- silicon-I, B–Co defect pair (B(Si)–Co(i)), charge 0, spin 1, about C3v symmetry, nucleus: Si with 4 Si at 2.36 to 2.41 Å and 1 Co at 2.44 Å, 2.44 Å from the atom with the most spin, mean of 3 alike: PBEsol on HSE06 geometries atomic spin population (Voronoi partitioning) 0.048 electrons
- beta-silicon nitride, Al–C defect pair (Al(Si)–C(N)), charge +1, spin 1/2, on the N site with 3 Si at a mean 1.73 Å, about C1 symmetry, nucleus: Si with 3 N at 1.71 to 1.73 Å and 1 C at 1.93 Å, 1.93 Å from the atom with the most spin, the higher in isotropic coupling's size of 2 such: DFT-HSE06 atomic spin population (Voronoi partitioning) 0.002 electrons, site-projected net spin of s character (PAW sphere) -0.002 electrons, integrated p spin density inside the atomic PAW sphere -0.003 electrons, atomic d spin population ρd (PAW sphere) 0.004 electrons
- 4H-silicon carbide (P63mc, hexagonal), Al–C defect pair (Al(Si)–C(i)), 4H polytype, charge 0, spin 1/2, on the quasi-cubic site of Si, about Cs symmetry, nucleus: Si with 5 C at 1.84 to 1.98 Å, 1.98 Å from the atom with the most spin: DFT-HSE06 atomic spin population (Voronoi partitioning) 0.045 electrons, site-projected net spin of s character (PAW sphere) -0.003 electrons, integrated p spin density inside the atomic PAW sphere -0.006 electrons, atomic d spin population ρd (PAW sphere) 0.030 electrons
- monoclinic HfO2 (P21/c), C on O's site next to C on O's site, charge -1, spin 1/2, on the O site with 4 Hf at a mean 2.20 Å and the O site with 3 Hf at a mean 2.08 Å, about C1 symmetry, nucleus: Hf with 5 O at 2.03 to 2.46 Å and 2 C at 2.12 to 2.17 Å, 2.17 Å from the atom with the most spin: DFT-HSE06 atomic spin population (Voronoi partitioning) 0.013 electrons, atomic d spin population ρd (PAW sphere) 0.009 electrons
- alpha-quartz SiO2 (P3221), As on Si's site next to interstitial H, charge -1, spin 1/2, about C1 symmetry, nucleus: Si with 4 O at 1.58 to 1.63 Å, 2.94 Å from the atom with the most spin: DFT-HSE06 (remark: this charge is never the stable one) atomic spin population (Voronoi partitioning) 0.009 electrons, site-projected net spin of s character (PAW sphere) 0.002 electrons, integrated p spin density inside the atomic PAW sphere 0.004 electrons, atomic d spin population ρd (PAW sphere) 0.002 electrons